Compound; Symmetry; System; Theory; Calculated E_gap [eV]
Sc2Zr4O8Se2S; P63/mmc, No. 194; -; hybrid DFT (HSE06); 1.87
SrCaSi; Pnma; -; hybrid DFT (HSE06); 0.85
Li2NbN2F; P-3m1, No. 164; -; hybrid DFT (HSE06); 2.21
NaCuTe; P4/nmm, No. 129; -; r²SCAN+rVV10; 1.26
BaW2O7; P-1, No. 2; without spin polarization; DFT (r2SCAN); 3.56
Fe3ReO8; C2; -; hybrid DFT (HSE06); 2.20
Be13C5N2; R3m, No. 160; -; DFT (r2SCAN); 0.88
NiFe2Cl6; I-42d, No. 122; -; r²SCAN+U+rVV10; 2.57
SrCaTa2O6; Pmc21, No. 26; -; hybrid DFT (HSE06); 0.00
Sr3LaWN5; P2/c, No. 13; -; DFT (r2SCAN); 1.95
Hf3O5; C2/m, No. 12; -; DFT (r2SCAN); 0.00
Ba2Sr2MnFeTaWO12; R3; -; hybrid DFT (HSE06); 2.08
TiVWB3; Pmn21, No. 31; -; DFT (r2SCAN); 0.00
Hg3Sb2Se3; R3m, No. 160; -; r²SCAN+D4; 0.00
FeSi2O6; C2/c, No. 15; -; r²SCAN+U; 1.54
CoIrO3; P-421m, No. 113; -; r²SCAN+U; 0.00
Ni3MoO6; C2, No. 5; -; r²SCAN+U; 1.98
FeGaGe2; P4/nmm, No. 129; -; DFT (r2SCAN); 0.00
V3O4; I41md, No. 109; -; r²SCAN+U; 0.61
K2Na7Sb3; P-3m1, No. 164; -; HSEsol; 1.30
CsRb2Ag3Bi2; R-3m, No. 166; -; DFT (r2SCAN); 1.34
ZnGa2S4; P-42m, No. 111; -; hybrid DFT (HSE06); 3.18
RaHfO3; Pm-3m, No. 221; -; hybrid DFT (HSE06); 5.21
GaSbO4; P21212, No. 18; without spin polarization; DFT (r2SCAN); 2.25
NaFeCr4S8; F-43m, No. 216; -; DFT (r2SCAN); 0.71
LiO2; Pbca; -; r²SCAN+rVV10; 0.00
MnWO3(SeO4); C2/m; -; r²SCAN+U+rVV10; 0.59
Hg3SeS2; Cc, No. 9; -; HSEsol; 0.09
KCO3; P21212, No. 18; -; hybrid DFT (HSE06); 6.82
V7Tc7Ni3Al4B14; Amm2, No. 38; -; hybrid DFT (HSE06); 0.00
Mn4CoGa3; Im-3m, No. 229; -; DFT (r2SCAN); 0.00
Cs10MnGa9O20(OH)4; P1; -; DD-RSH-CAM with spin-orbit coupling; 3.55